r²SCAN+rVV10 gives I4/mmm WSi2(001) on Cmcm TiSi2(010) an interfacial work of separation of 3.44 J/m², a minimum atom–atom distance between film and substrate of 2.36 angstrom and a work function of WSi2 minus that of TiSi2 of 0.84 eV.

r²SCAN+rVV10 gives TiAl(101) on TiO2-ended BaTiO3(001) (cubic perovskite structure) an interfacial spacing d of 1.22 angstrom.